Simulation summary

Within PBEsol, cubic vanadium palladium selenide (VPd3Se4) in P-43m, No. 215 is found to have a calculated band gap of 0.00 eV. Within r2SCAN, rhombohedral Zr2Au3In2 intermetallic in R-3m, No. 166 is found to have a density of states within about 0.2 eV of the Fermi level of 0.607 states/eV per atom. Within PET-OMat-S (machine-learned potential), orthorhombic Ti2AgAl3 intermetallic in Cmmm, No. 65 ((010) biaxial strain, ε = +0.75%) is found to have a volume of 16.5 Å³/atom. 1T-PtSe2 in P-3m1, No. 164 (shear strain of +1.5% between the [11-20] and [0001] directions) was studied in r2SCAN+D3(BJ), where its density of states within about 0.2 eV of the Fermi level equals 0.141 states/eV per atom, its energy relative to the unstrained cell equals 0.402 meV/atom and its shear stress equals 0.408 GPa.